Computed values

one-shot HSE06 on r2SCAN+rVV10 orbitals and geometries predicts that a freestanding Hf0.5Zr0.5O2 membrane with (201) faces and 8 cation layers, derived from the antipolar orthorhombic Pbca polymorph (indexed on a 10.0 × 5.2 × 5.1 Å cell, Hf and Zr in alternate planes, with 6 H2O taken up on each face per 75 Å² cell) (remark: this method missed its lab check; some molecules are loosely bound and turn easily; sensitive to the arrangement of H; the k-mesh can miss a band edge) has a bulk-referenced IP of the surface with the higher vacuum energy of 7.75 eV and an E_vac − E_VBM(bulk) on the side with the lower vacuum level of 7.53 eV.